Benchmark for MgBr2 (P-3m1)

Lattice constant a
- calculated, r²SCAN+rVV10: 3.828 Å
- calculated, LDA: 3.764 Å
- calculated, rev-vdW-DF2: 3.838 Å
- calculated, HSE06+D3: 3.796 Å
- calculated, r²SCAN+D3: 3.827 Å
- calculated, PBEsol: 3.818 Å
- calculated, revPBE+D3: 3.805 Å
- calculated, RPBE: 3.952 Å
- calculated, vdW-DF2: 3.954 Å
- calculated, PBE0: 3.853 Å
- calculated, r2SCAN: 3.845 Å
- calculated, HSE06: 3.853 Å
- calculated, PBE+D3: 3.82 Å
- calculated, PBE: 3.882 Å
- expt.: 3.839 Å (CdI2 type)

Density
- calculated, rev-vdW-DF2: 3.832 g/cm³
- calculated, r²SCAN+U: 3.64 g/cm³
- calculated, r²SCAN+rVV10: 3.85 g/cm³
- calculated, optB86b-vdW: 3.82 g/cm³
- expt.: 3.72 g/cm³ (trigonal)
- expt.: 3.855 g/cm³ (calculated X-ray density)
- expt.: 3.7 g/cm³ (298 K)

Lattice constant c
- calculated, vdW-DF-cx: 6.321 Å
- calculated, rev-vdW-DF2: 6.254 Å
- calculated, r²SCAN+D4: 6.342 Å
- calculated, HSE06: 7.181 Å
- calculated, PBEsol: 6.601 Å
- calculated, PBE: 7.22 Å
- calculated, LDA: 6.11 Å
- calculated, HSEsol: 6.596 Å
- calculated, r²SCAN+D3: 6.271 Å
- calculated, r2SCAN: 6.532 Å
- calculated, OFR2: 6.334 Å
- calculated, PBE0: 7.155 Å
- calculated, vdW-DF3-opt2: 6.206 Å
- calculated, optB88-vdW: 6.257 Å
- expt.: 6.202 Å (hexagonal)